{"compound": "C15 YbCo2", "method": "GGA-PBEsol", "remark": "doubtful", "electronic density of states near the Fermi level (within about 0.2 eV) [states/eV per atom]": 1.844, "spin polarization near the Fermi level [%]": -77.54}
{"compound": "CdNbCu4", "space_group": "F-43m", "method": "PBEsol+SOC", "electronic density of states near the Fermi level (within about 0.2 eV) [states/eV per atom]": 0.917}
{"compound": "CaMgRh2Ge2", "space_group": "P-3m1", "method": "HSE06 hybrid DFT", "electronic density of states near the Fermi level (within about 0.2 eV) [states/eV per atom]": 0.485}
{"compound": "LaPd5Al2", "space_group": "I4/mmm", "method": "optB88-vdW", "electronic density of states near the Fermi level (within about 0.2 eV) [states/eV per atom]": 0.301}